Calculated properties

[SOGGA11] Cr1 N2 (space group P6₃/mmc): volume = 7.8 Å³ per atom
[MS-B86bl] ordered YGa₀.₅Al₀.₅ (space group Fm3̄m): volume = 23.4 Å³ per atom